Computed values

Q: What does DFT-r2SCAN give for potassium cyanide (KCN) (space group Cc, #9) (under 0.5 GPa pressure)?
A: The E_onset (α = 10 μm⁻¹) is 6.754 eV, the reflectance R at λ = 589 nm is 4.389 %, the refractive index n (λ = 589 nm) is 1.530, the 589 nm extinction coefficient is 0.000, the refractive index n (λ = 193 nm) is 1.916 and the 193 nm extinction coefficient is 0.068.
Experimentally, KCN (cubic, Fm-3m) at ambient pressure has a refractive index of 1.41 (at 589 nm).

Q: What does WC give for RbAgSiCl6 (space group P312)?
A: The E_onset (α = 10 μm⁻¹) is 4.869 eV, the reflectance R at λ = 589 nm is 8.805 %, the refractive index n (λ = 589 nm) is 1.844, the 589 nm extinction coefficient is 0.000, the refractive index n (λ = 193 nm) is 2.324 and the 193 nm extinction coefficient is 0.372.